| Compound | Space group | System | Method | Remark | Substitution energy [eV] |
|---|---|---|---|---|---|
| ordered Hf0.5Ti0.5Ga2 | I-4m2, no. 119 | Hg(Ga) (next to 6 Ga, 2 Hf and 4 Ti), 1/16 substitution | PBEsol | - | 0.72 |
| ordered W0.5Mo0.5Se1.5Te0.5 | P3m1, no. 156 | I(Te) (next to 3 Mo), 1/6 substitution | SevenNet-0 (machine-learned potential) | doubtful: it includes the strain energy of another functional's geometry | 0.48 |
| ordered GaP0.5Sb0.5 | P3m1, no. 156 | Sn(Sb), 1/9 substitution | MACE-MPA-0 (machine-learned potential) | - | 0.57 |
| cubic diamond (carbon) | - | Si(C), 1/54 substitution | PBE | doubtful: it includes the strain energy of another functional's geometry | 4.23 |
| ordered Sn0.75Ge0.25O2 | Cmmm, no. 65 | Ga(Sn) (site 1 of 2), 1/6 substitution | PBE | - | 1.27 |
| Th3B2C3 | P2/m | O substituting for B, 1 in 8 | PBEsol | - | -1.96 |
| ordered Sn0.125Si0.875 | P-4m2, no. 115 | Ga(Si) (site 3 of 4), 1/28 substitution | PBE | - | 0.41 |
| gold lanthanum oxide AuLaO2 | P63/mmc, no. 194 | Pb(La), 1/8 substitution | RPBE | doubtful: it includes the strain energy of another functional's geometry | 6.96 |
| BiSbSe3 | - | Ti substituting for Bi in a sheet, 1 in 4 | MACE-MPA-0 (machine-learned potential) | - | -1.47 |
| fcc copper | - | Mg(Cu), 1/27 substitution | PBE | - | -0.19 |
| InGa3O6 | R3 | Si substituting for In, 1 in 4 | PBEsol | - | -1.13 |
| tungsten vanadium sulfide WVS4 | P-6m2, no. 187 | In(W), 1/4 substitution | PET-OMat-S (machine-learned potential) | doubtful: it includes the strain energy of another functional's geometry | 4.74 |
| tungsten hafnium sulfide W3HfS8 | P-6m2, no. 187 | Nb(W) (site 2 of 2), 1/9 substitution | PET-OMat-S (machine-learned potential) | doubtful: it includes the strain energy of another functional's geometry | -0.95 |
| In3GaP4 | Amm2 | Fe substituting for Ga, 1 in 4 | r²SCAN | doubtful: it includes the strain energy of another functional's geometry | 1.60 |
| ordered Mg0.5Zn0.5Cl2 | C2/m, no. 12 | In(Mg), (100) biaxial strain ε = +1.6% ({0001} in hexagonal indices), substitution fraction 1/6 | vdW-DF-C09 | doubtful: it includes the strain energy of another functional's geometry | 3.59 |
| hafnium platinum silicide HfPtSi | Pnma, no. 62 | In(Si), 1/8 substitution | PBE | - | 2.32 |
| NbTe2 | - | Sb substituting for Nb in a sheet, 1 in 12 | PET-OMAD-S (machine-learned potential) | - | 2.35 |
| ordered In0.5Ga0.5Se0.5Te0.5 | R3m, no. 160 | Sb(Te), 1/7 substitution | r²SCAN+D3(BJ) | - | 1.23 |
| CaF2-type cobalt disilicide | - | Bi(Si), 1/16 substitution | SevenNet-0 (machine-learned potential) | - | 2.41 |
| ordered Ti0.5Hf0.5O2 | F-43m, no. 216 | Er(Hf), 1/4 substitution | PET-OMat-S+D3(BJ) (machine-learned potential) | - | 2.56 |
| ordered Ge0.75Sn0.25 | P3m1, no. 156 | Al(Ge) (next to 1 Ge and 3 Sn), 1/27 substitution | SCAN | doubtful: it includes the strain energy of another functional's geometry | 0.29 |
| Cu2GaAlO4 | P-3m1 | Pb substituting for Ga, 1 in 4 | revPBE | doubtful: it includes the strain energy of another functional's geometry | 4.94 |
| Hf3CN2 | P-3m1, no. 164 | Si(C), 1/4 substitution | LDA | - | 4.27 |
| zirconium tin sulfide ZrSnS4 | P-3m1, no. 164 | Ti(Zr), 1/4 substitution | MACE-MPA-0+D3(BJ) (machine-learned potential) | - | 0.98 |
| Pt2Pd2GeSi3 | Pm | Ga substituting for Ge, 1 in 4 | r²SCAN | doubtful: it includes the strain energy of another functional's geometry | -0.76 |
| 2H-aluminum monophosphide | - | S(P), 1/18 substitution | PET-MAD-S 1.6 (machine-learned potential) | - | -0.74 |
| B2 CoGa | Pm-3m | Ru substituting for Ga, 1 in 16 | PBE | - | 1.41 |
| hafnium tantalum carbide HfTaC2 | P4/mmm, no. 123 | O(C) (next to 2 Hf and 4 Ta), 1/16 substitution | SevenNet-0 (machine-learned potential) | - | -2.88 |
| Mo2SSe3 | P3m1 | As substituting for Se (site 2 of 3), 1 in 12 | MACE-MPA-0 (machine-learned potential) | doubtful: it includes the strain energy of another functional's geometry | 1.50 |
| γ-gallium monoselenide | - | Bi(Se) (site 2 of 2), 1/14 substitution | r²SCAN+D3(BJ) | - | 2.33 |
| y-YPS | - | Al(Si) (site 2 of 2), 1/8 substitution | PBEsol | - | 3.03 |
| α-trigermanium tetranitride | - | In(Ge) (site 2 of 2), 1/12 substitution | PBE+D3(BJ) | doubtful: it includes the strain energy of another functional's geometry | 2.89 |